Simulation summary

Task: estimate the DFT-HSE06 result for the (110) surface of ScV2 [I4/mmm] (4.5 Å film).
Answer: computed band-gap energy 0.00 eV

Task: estimate the DFT-PBEsol result for a (100) film of BaPdInSn2 (about 10 Å thick (on the ordered crystal's own axes), with Ga for the outermost In).
Answer: computed band-gap energy 0.00 eV

Q: What does DFT-r2SCAN give for a (10-10)-oriented Sc4PtCu2Ga surface [R-3m] (6.6 Å thick)?
A: The computed band-gap energy is 0.00 eV.

Q: What does DFT-HSE06 give for the (111) surface of Sc6Ga2N [Fm-3m] (15.0 Å film)?
A: The computed band-gap energy is 0.00 eV.

Task: estimate the DFT-PBEsol result for a (100)-oriented Sc2Mn2CSi2 surface [I4/mmm] (5.7 Å thick).
Answer: computed band-gap energy 0.00 eV

Task: estimate the HSE12s result for Ti3V2N4 [C2/m].
Answer: computed band-gap energy 0.00 eV

Task: estimate the PBEsol+SOC result for the (110) surface of RhNi4 [I4/m] (4.0 Å film).
Answer: computed band-gap energy 0.00 eV

Task: estimate the HISS result for a (110)-oriented ordered Mg0.5Zn0.5Sc surface [P4/mmm] (7.0 Å thick).
Answer: computed band-gap energy 0.00 eV

Q: What does DFT-HSE06 give for a (010)-oriented Ga4NP2As surface [Cm] (9.3 Å thick)?
A: The computed band-gap energy is 1.85 eV.

Q: What does DFT-HSE06 give for PbCdSn2Te4 [Pmmm]?
A: The computed band-gap energy is 0.00 eV.

Q: What does HISS give for CoAuCu4Sn6 [P-3m1]?
A: The computed band-gap energy is 0.00 eV.

Task: estimate the HISS+SOC result for a (001)-oriented RhSnTe surface [P21/c] (12.0 Å thick).
Answer: computed band-gap energy 0.00 eV

Q: What does DFT-HSE06 give for the (010) surface of La7Bi3N2 [Cmmm] (12.7 Å film)?
A: The computed band-gap energy is 0.00 eV.

Q: What does evGW0@PBEsol give for Cs3Al2GaBi3H3 [R3]?
A: The computed band-gap energy is 0.85 eV.

Q: What does rVV10 give for a 2D slab of MoReS3Se [P2/m] (2-layer)?
A: The computed band-gap energy is 0.00 eV.

Task: estimate the DFT-HSE06 result for CrPd8 [I4/mmm] (remark: not the ground state).
Answer: computed band-gap energy 0.00 eV

Q: What does DFT-HSE06 give for NpPt [Cmcm]?
A: The computed band-gap energy is 0.00 eV.

Task: estimate the DFT-HSE06 result for MnAgIn2SeS3 [Cm].
Answer: computed band-gap energy 0.00 eV

Q: What does DFT-HSE06 give for a (11-20)-oriented MoZnInF6 surface [P312] (8.2 Å thick)?
A: The computed band-gap energy is 2.99 eV.

Task: estimate the HSE06+D3 result for a 2D slab of RuSe2 [C2/m] (3-layer).
Answer: computed band-gap energy 1.04 eV
In experiments on bulk RuSe2 (Pa-3), the optical gap is 1.0 eV (298 K).

Q: What does SOGGA give for TaW3Mo [Fmm2]?
A: The computed band-gap energy is 0.00 eV.

Task: estimate the DFT-HSE06 result for a (110)-oriented LaYAuZn surface [P4mm] (5.1 Å thick).
Answer: computed band-gap energy 0.00 eV

Q: What does DFT-HSE06 give for Ag2HgSiSTe3 [Cm]?
A: The computed band-gap energy is 1.14 eV.

Q: What does HISS give for a (100)-oriented Ba6Au2Al surface [Fmmm] (8.5 Å thick)?
A: The computed band-gap energy is 0.00 eV.